First-principles data

| Crystal | Space group | System | Theory | Remark | Result |
|---|---|---|---|---|---|
| (110)-oriented Ba2CaFeO6 surface | Fm-3m | 11.5 Å thick film | HSE06 | doubtful: it includes the strain energy of another functional's geometry | surface energy γ 0.9 J/m2 |
| Mg2CuGa8 | Cmmm | In substituting for Ga (site 1 of 3), 1 in 24 | LDA | - | N(E) within ~0.4 eV of EF 0.369 states/eV per atom |
| (110)-oriented CoNiSnZr surface | F-43m | 6.6 Å thick film | r2SCAN | - | average nearest-neighbor distance 2.590 Å; height difference between the highest and lowest nuclei in the film 4.571 Å; separation of the closest pair of atoms 2.514 Å |
| half-Heusler GePtTi | - | molybdenum replacing titanium (MoTi), site fraction 1/8 | r2SCAN+D3(BJ)-ATM | - | net spin magnetization integrated over the cell 2 μB; max. atomic spin moment ms 1.363 μB |
| CaNi4O8 | R-3m | Fe substituting for Ni (site 1 of 2), 1 in 8 | BEEF-vdW | - | net spin magnetization integrated over the cell 2.081 μB; max. atomic spin moment ms 1.517 μB |
| (110)-oriented AgAlCaY surface | F-43m | 7.7 Å thick film | PBEsol | - | WF 3.5 eV |
| magnesium aluminate spinel | - | nickel replacing magnesium (NiMg), site fraction 1/8 | r2SCAN | doubtful: the run may have ended in a false, metastable or unconverged electronic or spin state | substitution energy E_sub 5.0 eV |
| (100)-oriented Au2Si2Tb surface | I4/mmm | 4.2 Å thick film | PBEsol | - | surface energy γ 1.2 J/m2 |
| Co9Nb2Ta | - | thin (0001)-oriented layer, ~12 Å thick, indexed on the ordered crystal's axes | r2SCAN | - | WF 4.8 eV |
| Fe4Pt5 | I4/mmm | - | HSE06 | doubtful: it includes the strain energy of another functional's geometry | formation energy per atom -0.4 eV per atom |
| (110)-oriented Al3Sc5 surface | P4/mmm | 8.8 Å thick film | r2SCAN | - | calculated E_gap 0.0 eV |
| BCo6Hf2 | P4/mmm | neutral cobalt-on-hafnium antisite defect (CoHf), 36-atom supercell, elemental reference states | MACE-MPA-0 (machine-learned potential) | - | E_form 2.6 eV |